First-principles data

C on O's site with added F near the interface of amorphous SiO2 on amorphous InGaZnO4, 1.7 Å into the amorphous InGaZnO4 from interface 1
functional: TASK
remark: one site in one model; the glass itself may hold the carrier; the passivant doesn't stay bonded at the defect; includes a wider rearrangement of the stack; an unsure charge correction; the same calculation in HSE06 missed its lab check
(+5/+3) charge transition level above the VBM of amorphous InGaZnO4: 2.02 eV
(+3/-1) charge transition level above the VBM of amorphous InGaZnO4: 2.07 eV

C_O-H complex near the a-Al2O3/a-InGaZnO4 interface, d_int = 6.9 Å (in a-InGaZnO4, from interface #1)
functional: HSE
remark: one site in one model; one charge is only metastable; the glass itself may hold the carrier; the passivant doesn't stay bonded at the defect; includes a wider rearrangement of the stack; an unsure charge correction; its depth differs with its charge; this method missed its lab check
(+7/+5) charge transition level above the VBM of amorphous InGaZnO4: 3.35 eV

In_Hf defect near the interface between amorphous HfO2 and the amorphous InGaZnO4 beneath it, z = 1.5 Å into a-HfO2 (z = 0 at interface 1), bonding neighbors: 6 O
functional: HISS
remark: one site in one model; a metastable level in HSE06; the same calculation in HSE06 missed its lab check
(0/-1) charge transition level above the VBM of amorphous InGaZnO4: 1.55 eV